Relaxed structures from a DFT study of an O vacancy near the interface of amorphous SiO2 on β-Ga2O3(-201)

They can include metastable forms and reference structures, such as a clean host or a free molecule. Learned potentials proposed many of the starting structures, and made any amorphous part.

A periodic cell (Ga60O155Si33, charge -1, net moment 1 μB), relaxed in r2SCAN:
248
Lattice="10.5862 0 0 0.3246 10.5813 0 0 0 27.0751" pbc="T T T"
Ga 4.164 6.854 0.401
Ga 8.074 0.499 0.496
Ga 6.323 9.006 0.493
Ga 10.307 2.856 0.702
Ga 1.775 4.778 0.738
O 3.54 5.17 0.849
O 9.844 1.065 0.887
O 8.898 6.335 0.982
O 1.477 3.022 1.132
O 5.872 7.26 1.083
O 2.134 0.308 1.225
O 8.06 9.357 1.164
O 0.293 8.894 1.325
O 6.3 4.394 1.407
O 3.067 8.014 1.413
O 6.992 1.602 1.452
O 4.15 2.357 1.508
O 5.218 10.086 1.557
O 9.117 3.799 1.656
O 0.842 5.998 1.73
Ga 6.601 6.005 2.219
Ga 0.163 0.011 2.341
Ga 5.352 1.167 2.349
Ga 7.461 3.196 2.3
Ga 4.565 4.057 2.252
Ga 2.497 2.06 2.417
Ga 1.444 7.619 2.416
Ga 3.638 9.58 2.438
Ga 9.687 5.517 2.517
Ga 8.549 8.62 2.869
O 0.789 1.532 3.316
O 2.972 3.683 3.409
O 7.937 5.44 3.439
O 5.099 5.67 3.355
O 9.94 7.353 3.442
O 1.742 9.335 3.382
O 9.534 10.154 3.425
O 3.499 0.738 3.481
O 5.801 2.921 3.477
O 8.518 2.37 3.741
O 4.633 8.555 3.732
O 6.314 0.219 3.764
O 10.711 4.437 3.76
O 2.339 6.582 3.783
Ga 7.992 0.715 4.247
Ga 10.255 2.719 4.197
Ga 1.856 4.864 4.221
Ga 4.087 6.893 4.241
Ga 6.388 8.989 4.166
Ga 3.453 0.934 5.314
Ga 5.611 3.097 5.28
Ga 7.775 5.241 5.284
Ga 9.963 7.309 5.313
Ga 1.567 9.428 5.255
O 5.097 1.455 5.948
O 7.291 3.582 5.907
O 9.46 5.646 5.915
O 1.051 7.772 5.88
O 3.233 9.856 5.889
O 6.6 6.422 6.045
O 0.088 0.039 6.066
O 7.909 0.746 6.118
O 2.287 2.142 6.098
O 10.12 2.82 6.087
O 4.454 4.272 6.092
O 1.698 4.925 6.102
O 3.874 7.029 6.102
O 8.796 8.508 6.081
O 6.058 9.188 6.078
Ga 6.121 0.352 7.122
Ga 0.73 1.567 7.093
Ga 8.318 2.476 7.103
Ga 2.917 3.673 7.112
Ga 10.53 4.547 7.106
Ga 5.073 5.803 7.103
Ga 2.115 6.674 7.085
Ga 7.217 7.949 7.094
Ga 4.288 8.806 7.088
Ga 9.426 10.052 7.075
O 9.528 1.235 8.112
O 3.291 5.42 8.127
O 0.555 6.087 8.138
O 5.469 7.555 8.103
O 2.727 8.203 8.122
O 7.643 9.691 8.113
O 4.89 10.353 8.149
O 6.804 1.882 8.219
O 1.124 3.324 8.169
O 8.977 3.956 8.202
O 6.103 4.736 8.348
O 8.251 6.838 8.325
O 10.439 8.975 8.309
O 1.722 0.507 8.362
O 3.926 2.635 8.41
Ga 9.954 7.288 8.826
Ga 7.788 5.161 8.908
Ga 1.559 9.394 8.868
Ga 3.41 0.951 8.98
Ga 5.613 3.071 8.977
Ga 9.352 1.359 9.937
Ga 5.271 7.697 9.95
Ga 0.963 3.435 10.034
Ga 3.134 5.541 9.97
Ga 7.424 9.848 9.959
O 6.984 8.123 10.446
O 4.819 5.999 10.492
O 9.142 10.28 10.453
O 0.41 1.794 10.616
O 2.63 3.905 10.638
O 9.826 7.319 10.693
O 4.191 8.939 10.7
O 1.333 9.442 10.713
O 3.161 1.161 10.804
O 5.603 3.252 10.845
O 7.661 5.21 10.795
O 2.038 6.786 10.771
O 5.978 0.385 10.851
O 10.366 4.586 10.94
O 8.315 2.309 11.275
Ga 7.988 7.049 11.606
Ga 10.229 9.183 11.608
Ga 0.505 6.192 11.685
Ga 5.741 4.942 11.8
Ga 2.702 8.386 11.752
Ga 1.498 0.707 11.908
Ga 6.42 1.865 12.001
Ga 3.556 2.81 12.008
Ga 8.78 4.149 11.986
Ga 4.671 10.468 11.969
O 8.671 8.645 12.494
O 10.394 0.171 12.667
O 6.38 6.478 12.652
O 2.948 10.016 12.712
O 4.762 1.602 12.818
O 0.702 7.86 12.836
Ga 9.13 1.415 12.908
O 1.941 2.315 12.943
O 4.21 4.429 12.854
O 1.417 5.173 13.029
O 8.967 5.949 12.958
O 3.652 7.3 13.018
O 6.966 3.685 13.184
O 5.701 9.389 13.208
O 7.489 0.756 13.358
O 9.684 3.109 13.359
Ga 7.485 9.522 13.54
Ga 3.099 5.693 13.581
Ga 0.845 3.543 13.731
Ga 5.39 7.645 13.724
Si 8.397 6.576 14.424
Si 0.546 7.88 14.465
O 7.377 7.858 14.548
Si 6.966 3.868 14.834
O 0.853 9.381 14.947
O 1.658 6.872 15.079
O 9.768 7.216 15.054
O 7.773 5.256 15.174
O 4.816 7.234 15.406
O 7.634 2.55 15.529
O 5.479 3.961 15.521
O 0.729 4.189 15.452
O 9.213 0.366 15.622
O 3.129 5.151 15.656
Si 1.493 5.497 15.948
Si 0.451 10.436 16.09
O 1.095 1.152 16.293
Si 8.063 1.253 16.382
O 3.197 2.782 16.441
Si 4.15 4.083 16.412
Si 4.817 8.031 16.764
O 3.872 9.377 16.838
O 6.805 0.352 16.885
O 6.339 8.48 17.17
Si 2.063 2.008 17.3
O 0.938 5.93 17.38
O 0.481 9.55 17.433
O 8.858 1.695 17.712
O 4.437 4.563 17.942
O 4.191 7.14 17.989
Si 6.707 9.804 18.009
O 8.012 4.117 18.143
O 2.946 1.045 18.227
O 1.238 2.953 18.336
Si 3.764 10.108 18.293
O 9.091 6.402 18.647
Si 10.713 6.265 18.74
Si 8.375 2.712 18.849
Si 4.818 5.906 18.806
O 6.42 6.132 18.776
O 5.317 10.15 18.832
Si 0.958 9.2 18.937
O 7.955 9.549 19.024
Si 7.841 5.451 19.051
O 2.55 9.412 19.142
O 0.68 7.657 19.295
O 7.01 2.173 19.551
Si 0.547 3.448 19.73
O 0.473 5.061 19.743
O 9.637 2.841 19.845
O 10.525 10.105 19.831
O 4.266 5.9 20.329
Si 8.977 9.809 20.268
O 7.836 4.96 20.59
O 8.101 0.47 21.116
Si 6.912 1.544 21.056
O 1.305 3.058 21.077
O 5.479 0.845 21.312
O 9.061 8.576 21.315
O 3.29 10.275 21.694
Si 4.351 5.567 21.936
Si 7.262 4.348 21.981
Si 4.09 0.824 22.147
O 3.504 2.308 22.06
O 7.301 2.732 22.069
O 5.693 4.691 22.135
Si 2.289 3.321 22.328
O 2.979 4.784 22.322
O 0.858 8.797 22.491
Si 9.805 8.671 22.766
Si 2.137 9.775 22.794
O 4.493 6.819 22.948
O 8.249 4.933 23.096
O 1.172 0.585 23.273
O 9.331 7.336 23.542
O 9.281 9.998 23.549
O 4.422 0.586 23.709
O 1.474 3.064 23.727
O 3.031 9.164 23.985
Si 8.289 6.205 24.094
O 6.758 6.646 24.255
Si 0.949 1.683 24.422
Si 5.25 7.199 24.369
O 5.539 8.804 24.419
Si 4.371 9.878 24.598
O 9.969 1.537 24.825
Si 9.008 0.195 24.978
O 8.793 5.707 25.515
O 4.387 6.789 25.654
O 7.707 0.693 25.765
O 1.764 1.386 25.797
O 9.872 9.613 25.987
O 4.096 10.35 26.118
O 1.768 9.366 26.29
O 0.23 7.188 26.358
Si 2.281 0.108 26.684
O 0.161 4.582 26.728
Si 9.787 5.964 26.748
Si 0.373 8.738 26.772

A periodic cell (Ga60O155Si33, charge -2), relaxed in r2SCAN:
248
Lattice="10.5862 0 0 0.3246 10.5813 0 0 0 27.0751" pbc="T T T"
Ga 6.376 8.975 0.246
Ga 4.228 6.874 0.403
Ga 8.058 0.451 0.499
Ga 10.319 2.84 0.713
Ga 1.796 4.784 0.736
O 9.845 1.053 0.892
O 3.56 5.184 0.853
O 8.92 6.309 0.967
O 1.488 3.029 1.136
O 2.135 0.319 1.218
O 5.885 7.248 1.158
O 8.133 9.329 1.191
O 0.317 8.89 1.32
O 6.305 4.375 1.423
O 3.082 8.01 1.416
O 7.013 1.59 1.466
O 4.155 2.351 1.511
O 5.251 10.063 1.564
O 9.138 3.783 1.678
O 0.862 5.992 1.746
Ga 6.584 5.987 2.249
Ga 0.156 0.004 2.345
Ga 5.364 1.129 2.311
Ga 7.467 3.184 2.304
Ga 4.569 4.042 2.26
Ga 2.502 2.044 2.413
Ga 1.47 7.623 2.401
Ga 3.691 9.566 2.412
Ga 9.692 5.519 2.51
Ga 8.54 8.634 2.87
O 0.783 1.535 3.316
O 2.969 3.673 3.417
O 7.943 5.429 3.448
O 5.104 5.626 3.419
O 9.923 7.347 3.444
O 1.736 9.331 3.384
O 3.478 0.732 3.491
O 5.801 2.912 3.483
O 9.554 10.15 3.475
O 6.296 0.24 3.801
O 8.508 2.379 3.77
O 10.704 4.449 3.783
O 2.337 6.589 3.801
O 4.619 8.559 3.775
Ga 6.393 8.989 4.132
Ga 7.987 0.712 4.245
Ga 10.252 2.722 4.188
Ga 1.856 4.866 4.212
Ga 4.091 6.886 4.241
Ga 1.568 9.424 5.242
Ga 3.454 0.929 5.309
Ga 5.607 3.091 5.274
Ga 7.775 5.232 5.281
Ga 9.962 7.304 5.301
O 7.279 3.584 5.933
O 9.451 5.65 5.939
O 1.042 7.776 5.898
O 3.22 9.864 5.919
O 5.083 1.463 5.981
O 0.097 0.029 6.085
O 7.909 0.742 6.129
O 2.289 2.136 6.114
O 10.12 2.818 6.093
O 4.457 4.261 6.113
O 1.698 4.923 6.106
O 6.606 6.409 6.066
O 3.873 7.024 6.114
O 8.807 8.494 6.109
O 6.055 9.188 6.09
Ga 6.122 0.341 7.113
Ga 0.732 1.562 7.089
Ga 8.319 2.469 7.099
Ga 2.917 3.669 7.111
Ga 10.532 4.544 7.1
Ga 5.073 5.797 7.102
Ga 2.115 6.672 7.08
Ga 7.215 7.947 7.087
Ga 4.293 8.802 7.081
Ga 9.43 10.047 7.071
O 9.531 1.233 8.116
O 3.288 5.416 8.134
O 5.468 7.55 8.111
O 2.731 8.195 8.138
O 7.645 9.688 8.121
O 6.811 1.872 8.239
O 1.121 3.324 8.175
O 8.98 3.947 8.217
O 0.558 6.082 8.152
O 4.896 10.344 8.172
O 8.239 6.842 8.349
O 10.432 8.982 8.334
O 1.715 0.513 8.385
O 3.917 2.639 8.432
O 6.093 4.738 8.371
Ga 9.951 7.287 8.816
Ga 7.787 5.156 8.901
Ga 1.561 9.392 8.863
Ga 3.411 0.946 8.978
Ga 5.614 3.063 8.973
Ga 9.343 1.365 9.929
Ga 5.265 7.703 9.946
Ga 0.956 3.436 10.03
Ga 3.129 5.542 9.966
Ga 7.414 9.855 9.954
O 4.806 6.01 10.507
O 6.971 8.136 10.468
O 9.127 10.294 10.475
O 0.395 1.803 10.633
O 2.618 3.913 10.653
O 9.822 7.321 10.694
O 4.189 8.94 10.714
O 1.332 9.445 10.717
O 3.156 1.162 10.81
O 7.654 5.21 10.799
O 2.037 6.785 10.783
O 5.973 0.384 10.866
O 5.593 3.25 10.85
O 10.362 4.587 10.948
O 8.306 2.315 11.277
Ga 7.988 7.049 11.599
Ga 10.225 9.184 11.601
Ga 0.499 6.194 11.682
Ga 5.741 4.945 11.791
Ga 2.696 8.389 11.754
Ga 1.494 0.705 11.904
Ga 6.413 1.867 12.005
Ga 3.555 2.807 12
Ga 8.775 4.149 11.985
Ga 4.666 10.469 11.973
O 8.675 8.639 12.505
O 10.393 0.168 12.674
O 6.381 6.473 12.662
O 2.943 10.018 12.72
O 4.757 1.603 12.827
O 0.699 7.858 12.838
Ga 9.128 1.414 12.889
O 1.941 2.314 12.948
O 4.212 4.425 12.856
O 1.407 5.177 13.037
O 8.963 5.947 12.96
O 3.646 7.306 13.028
O 6.963 3.682 13.188
O 5.695 9.392 13.22
O 7.489 0.758 13.364
O 9.678 3.107 13.361
Ga 7.482 9.524 13.532
Ga 3.097 5.688 13.559
Ga 0.839 3.541 13.726
Ga 5.388 7.644 13.722
Si 8.389 6.578 14.42
Si 0.539 7.878 14.463
O 7.373 7.861 14.552
Si 6.963 3.868 14.833
O 0.846 9.38 14.944
O 1.651 6.878 15.087
O 9.762 7.215 15.055
O 7.767 5.258 15.176
O 4.819 7.233 15.407
O 7.631 2.552 15.534
O 5.475 3.956 15.521
O 0.725 4.187 15.45
O 9.204 0.359 15.628
O 3.125 5.15 15.651
Si 1.491 5.496 15.942
Si 0.443 10.433 16.087
O 1.085 1.151 16.291
Si 8.055 1.252 16.38
O 3.19 2.78 16.439
Si 4.143 4.082 16.405
Si 4.816 8.033 16.76
O 3.871 9.38 16.834
O 6.792 0.355 16.883
O 6.335 8.484 17.174
Si 2.054 2.008 17.296
O 0.943 5.921 17.38
O 0.481 9.543 17.427
O 8.845 1.688 17.715
O 4.431 4.562 17.935
O 4.186 7.141 17.982
Si 6.701 9.809 18.009
O 8.008 4.114 18.129
O 2.935 1.043 18.224
O 1.227 2.951 18.332
Si 3.758 10.108 18.291
O 9.088 6.399 18.628
Si 10.71 6.261 18.733
Si 8.362 2.712 18.846
Si 4.816 5.906 18.795
O 6.419 6.13 18.752
O 5.31 10.155 18.831
Si 0.954 9.196 18.932
Si 7.838 5.45 19.035
O 7.951 9.556 19.021
O 2.547 9.405 19.135
O 0.673 7.654 19.29
O 6.995 2.183 19.55
Si 0.536 3.446 19.727
O 0.463 5.059 19.739
O 9.625 2.842 19.838
O 10.524 10.107 19.819
O 4.269 5.902 20.314
Si 8.977 9.817 20.264
O 7.833 4.962 20.572
O 8.114 0.492 21.097
Si 6.914 1.552 21.059
O 1.286 3.052 21.074
O 5.493 0.837 21.32
O 9.054 8.591 21.312
O 3.297 10.269 21.678
Si 4.351 5.562 21.923
O 3.507 2.307 21.997
Si 7.266 4.357 21.974
Si 4.089 0.824 22.137
O 7.314 2.741 22.064
O 5.693 4.68 22.111
Si 2.295 3.314 22.308
O 2.976 4.778 22.284
O 0.85 8.819 22.473
Si 9.8 8.694 22.769
Si 2.135 9.789 22.785
O 4.486 6.803 22.933
O 8.255 4.957 23.075
O 1.184 0.615 23.236
O 9.331 7.355 23.535
O 9.279 10.025 23.54
O 4.387 0.621 23.706
O 1.508 3.072 23.718
O 3.006 9.185 23.986
Si 8.29 6.223 24.09
O 6.758 6.654 24.231
O 5.507 8.82 24.274
Si 0.965 1.693 24.41
Si 5.25 7.216 24.351
Si 4.366 9.889 24.586
O 9.984 1.562 24.785
Si 9.022 0.225 24.977
O 8.812 5.704 25.494
O 4.391 6.8 25.633
O 7.748 0.761 25.767
O 1.759 1.391 25.789
O 9.895 9.629 25.962
O 4.09 10.374 26.096
O 0.233 7.196 26.346
O 1.777 9.367 26.289
Si 2.283 0.113 26.682
O 0.182 4.584 26.72
Si 9.804 5.959 26.734
Si 0.378 8.745 26.769

A periodic cell (Ga60O155Si33), relaxed in r2SCAN:
248
Lattice="10.5862 0 0 0.3246 10.5813 0 0 0 27.0751" pbc="T T T"
Ga 4.171 6.846 0.346
Ga 7.989 0.52 0.375
Ga 10.257 2.885 0.654
Ga 1.783 4.755 0.7
O 9.775 1.097 0.84
O 3.541 5.163 0.845
O 9.014 6.538 1.027
O 5.892 7.171 1.039
O 8.042 9.327 0.954
O 1.424 3.021 1.125
O 2.072 0.317 1.223
O 10.819 8.878 1.237
O 6.927 1.56 1.407
O 6.279 4.361 1.419
O 3.075 7.995 1.388
O 4.102 2.335 1.478
O 9.049 3.855 1.584
O 5.156 10.063 1.555
O 0.859 5.977 1.697
Ga 6.445 8.791 1.728
Ga 4.534 4.031 2.226
Ga 9.169 8.463 2.194
Ga 0.178 0.087 2.275
Ga 7.438 3.133 2.274
Ga 6.551 5.947 2.283
Ga 5.296 1.168 2.365
Ga 2.463 2.073 2.417
Ga 1.548 7.525 2.435
Ga 9.697 5.466 2.526
Ga 3.547 9.598 2.452
O 9.544 10.052 3.245
O 0.785 1.525 3.321
O 1.707 9.3 3.326
O 2.963 3.66 3.399
O 7.947 5.452 3.437
O 5.071 5.623 3.39
O 10.019 7.287 3.407
O 3.47 0.739 3.478
O 5.774 2.863 3.452
O 8.528 2.253 3.645
O 6.321 0.142 3.714
O 10.705 4.376 3.725
O 2.342 6.509 3.798
O 4.495 8.548 3.752
Ga 8.026 0.575 4.172
Ga 10.217 2.677 4.207
Ga 1.837 4.802 4.246
Ga 6.276 8.957 4.23
Ga 4.071 6.851 4.282
Ga 1.539 9.415 5.229
Ga 3.414 0.926 5.324
Ga 5.589 3.078 5.265
Ga 7.757 5.241 5.289
Ga 9.925 7.323 5.286
O 7.287 3.556 5.837
O 1.025 7.758 5.841
O 5.082 1.422 5.903
O 9.456 5.643 5.872
O 3.198 9.842 5.875
O 0.048 0.036 6.005
O 6.561 6.416 6.021
O 8.723 8.513 5.993
O 7.896 0.714 6.05
O 2.249 2.141 6.079
O 10.087 2.808 6.071
O 4.429 4.253 6.076
O 1.669 4.905 6.102
O 3.843 7.012 6.118
O 6.013 9.163 6.076
Ga 9.389 10.041 7.041
Ga 6.094 0.346 7.109
Ga 0.697 1.554 7.086
Ga 8.295 2.457 7.066
Ga 2.891 3.659 7.123
Ga 10.5 4.542 7.105
Ga 5.042 5.782 7.114
Ga 2.078 6.661 7.085
Ga 7.185 7.93 7.099
Ga 4.239 8.793 7.109
O 9.5 1.219 8.084
O 3.266 5.401 8.123
O 0.526 6.08 8.12
O 5.443 7.541 8.098
O 2.683 8.191 8.11
O 7.618 9.676 8.08
O 4.859 10.345 8.122
O 6.778 1.872 8.164
O 1.095 3.31 8.157
O 8.943 3.948 8.161
O 10.412 8.951 8.246
O 1.699 0.487 8.328
O 6.095 4.71 8.316
O 8.241 6.815 8.283
O 3.915 2.607 8.385
Ga 9.931 7.279 8.823
Ga 7.77 5.148 8.906
Ga 1.516 9.386 8.856
Ga 3.381 0.934 8.976
Ga 5.597 3.053 8.967
Ga 9.341 1.343 9.926
Ga 7.417 9.826 9.945
Ga 0.949 3.422 10.034
Ga 3.122 5.523 9.976
Ga 5.261 7.674 9.957
O 6.985 8.097 10.406
O 9.143 10.252 10.405
O 4.816 5.968 10.469
O 0.406 1.771 10.586
O 2.626 3.877 10.617
O 9.813 7.309 10.678
O 4.175 8.923 10.68
O 1.312 9.425 10.691
O 5.967 0.373 10.815
O 3.144 1.143 10.791
O 5.608 3.238 10.825
O 7.655 5.201 10.78
O 2.019 6.771 10.755
O 10.351 4.576 10.922
O 8.31 2.292 11.261
Ga 7.974 7.041 11.603
Ga 10.215 9.173 11.599
Ga 0.489 6.18 11.684
Ga 2.686 8.369 11.741
Ga 5.734 4.924 11.801
Ga 1.484 0.696 11.901
Ga 6.416 1.843 11.978
Ga 3.541 2.798 12.01
Ga 8.767 4.137 11.982
Ga 4.658 10.452 11.954
O 8.648 8.648 12.465
O 10.377 0.163 12.645
O 6.367 6.475 12.628
O 2.934 10.001 12.693
O 4.756 1.587 12.792
O 4.197 4.417 12.84
O 0.697 7.859 12.82
Ga 9.122 1.407 12.921
O 1.926 2.302 12.93
O 8.969 5.95 12.942
O 1.416 5.156 13.008
O 3.65 7.283 12.996
O 6.971 3.69 13.166
O 5.695 9.376 13.18
O 7.476 0.748 13.342
O 9.682 3.103 13.347
Ga 7.475 9.514 13.536
Ga 3.091 5.685 13.586
Ga 0.841 3.537 13.733
Ga 5.38 7.637 13.714
Si 8.408 6.578 14.416
Si 0.556 7.885 14.454
O 7.377 7.851 14.528
Si 6.98 3.87 14.823
O 0.872 9.383 14.934
O 9.774 7.229 15.039
O 1.663 6.862 15.051
O 7.791 5.256 15.16
O 0.738 4.189 15.446
O 4.82 7.241 15.399
O 7.651 2.552 15.511
O 5.493 3.974 15.501
O 9.248 0.386 15.605
O 3.14 5.157 15.646
Si 1.502 5.498 15.944
Si 0.482 10.444 16.081
O 1.131 1.155 16.282
Si 8.095 1.266 16.375
O 3.225 2.791 16.423
Si 4.172 4.095 16.404
Si 4.843 8.039 16.758
O 3.899 9.385 16.833
O 6.844 0.356 16.877
O 6.369 8.486 17.15
Si 2.099 2.014 17.289
O 0.949 5.945 17.369
O 0.514 9.558 17.424
O 8.896 1.719 17.697
O 4.468 4.577 17.931
O 4.229 7.149 17.989
Si 6.742 9.805 17.996
O 2.99 1.06 18.217
O 8.07 4.141 18.161
O 1.275 2.964 18.321
Si 3.801 10.121 18.287
Si 10.746 6.281 18.743
O 9.125 6.431 18.672
Si 8.427 2.727 18.848
Si 4.854 5.914 18.805
O 6.456 6.134 18.789
O 5.356 10.154 18.822
Si 0.996 9.213 18.929
O 7.991 9.547 19.009
Si 7.883 5.47 19.074
O 2.586 9.435 19.141
O 0.731 7.669 19.291
O 7.059 2.19 19.546
Si 0.596 3.458 19.72
O 0.514 5.071 19.737
O 9.689 2.841 19.847
O 10.559 10.116 19.822
O 4.302 5.904 20.329
Si 9.012 9.81 20.252
O 7.885 4.986 20.618
Si 6.951 1.557 21.046
O 8.124 0.465 21.105
O 1.374 3.073 21.06
O 5.511 0.87 21.294
O 9.114 8.564 21.288
O 3.335 10.287 21.713
Si 4.393 5.595 21.938
Si 7.302 4.36 22
O 3.546 2.314 22.111
O 7.334 2.743 22.068
Si 4.143 0.833 22.155
O 5.738 4.727 22.161
Si 2.336 3.343 22.325
O 3.028 4.804 22.337
O 0.912 8.793 22.509
Si 9.852 8.661 22.737
Si 2.186 9.783 22.806
O 4.519 6.87 22.936
O 8.284 4.926 23.142
O 1.2 0.587 23.284
O 9.365 7.343 23.545
O 9.312 10.005 23.486
O 4.52 0.57 23.705
O 1.492 3.09 23.714
O 3.081 9.2 24.015
Si 8.303 6.23 24.098
O 6.774 6.674 24.217
Si 0.948 1.714 24.391
Si 5.265 7.211 24.372
O 5.56 8.801 24.577
Si 4.42 9.913 24.638
O 9.956 1.586 24.757
Si 9.023 0.227 24.888
O 8.749 5.798 25.574
O 4.385 6.719 25.623
O 7.697 0.688 25.656
O 1.708 1.417 25.806
O 9.937 9.667 25.907
O 4.113 10.458 26.134
O 0.285 7.205 26.281
O 1.837 9.369 26.306
Si 2.29 0.161 26.669
O 10.724 4.617 26.715
Si 9.82 6.03 26.736
Si 0.416 8.758 26.66
